r2SCAN+rVV10 predicts that the (001) facet of AuSbTe (space group No. 19) has a surface energy of 0.24 J/m2.